Computed values

Compound; System; Functional; Remark; in-plane surface stress τ in the direction of the 6.69 Å cell vector (positive in tension) [N/m]; Tension-positive surface stress at right angles to the cell's 6.69 Å side [N/m]; Shear surface stress abs(f12) (axis 1 along the 6.69 Å lattice vector) [N/m]
M-phase (P21/c) HfO2 (-111) film with 5 layers of metal ions and vacuum on both sides; each face losing 4 O per 44 Å² and gaining 2 F for every O lost; r²SCAN+rVV10; not checked against measurements; -0.33; -1.36; 0.59